## low-density a-InGaZnO4 model with ρ = 5.53 g·cm⁻³, O atom (bonded to 3 In and 1 Ga; 3.54 Å from the defect) at an O vacancy holding one H (charge -1; as H on metal; the missing O was bonded to 2 In and 1 Zn; nearest metals In at 2.0 Å, In at 2.1 Å, Zn at 2.7 Å, Zn at 3.5 Å and In at 3.6 Å)
r2SCAN results
remark: not checked against measurements; a learned potential made the glass; it may ionize in a larger cell; metals trap two of the electrons, and in HSE06 such forms are almost never as stable as charge +1; without the cell's charged background, about 0.2 eV higher per unit of positive charge; with the core hole its sign may differ
initial-state O 1s core-level shift (CLS) from the mean O binding energy in the defect-free film: 0.22 eV
defect-induced initial-state shift in the O 1s binding energy of the same atom: -0.01 eV

## amorphous 1:1:4 indium-gallium-zinc oxide, Zn atom (bonded to 4 O; 2.79 Å from the defect) at an O vacancy (charge 0; the missing O was bonded to 4 Zn; nearest metals Zn at 1.7 Å, Zn at 1.8 Å, Zn at 2.0 Å, Zn at 2.1 Å and Zn at 2.8 Å)
LAK on r²SCAN geometries results
remark: such values missed their lab check; a learned potential made the glass
⁶⁷Zn quadrupole coupling constant (C_Q): 16.6 MHz

## amorphous In-Zn mixed oxide with a molar In-to-Zn ratio of 2:1, In atom (neighbours O at 2.09, 2.10, 2.12, 2.16 and 2.24 Å; nearest metal In at 3.06 Å; 2.15 Å from the defect) at an O vacancy (charge +1; the missing O was bonded to 3 In and 1 Zn; nearest metals In at 1.8 Å, In at 2.2 Å, Zn at 2.2 Å, In at 2.8 Å and In at 3.6 Å)
HSE06 on r²SCAN geometries results
remark: not checked against measurements; a learned potential made the glass; it may ionize in a larger cell; this method's Ga and In couplings were 30 to 70% too small in two measured radicals; the isotropic part lacks core polarization; this form is never the stable one in HSE06
isotropic part of the ¹¹⁵In hyperfine tensor: 376 MHz
principal ¹¹⁵In hyperfine coupling constant of least magnitude: 352 MHz
intermediate-magnitude principal value of the ¹¹⁵In hyperfine tensor: 354 MHz
¹¹⁵In HFCC (largest-magnitude principal component): 422 MHz

## the reaction HMe-amd* → Me-amd* + H* on Al/Ir-terminated IrAl(110), HMe-amd: N,N'-dimethylacetamidine, Me-amd: N,N'-dimethylacetamidinate
r²SCAN+rVV10//rev-vdW-DF2 results
remark: not checked against measurements
ΔEr (each adsorbed species calculated separately): -0.62 eV